{"formula": "La₆Cu₂SiGeSe₁₄", "sg": "P3", "case": "uniaxial strain ∥ [1-100]: -2.4%", "xc": "r²SCAN", "E_strained − E_unstrained [meV per atom]": 3.640, "uniaxial stress (+ tensile, − compressive) [GPa]": -1.880}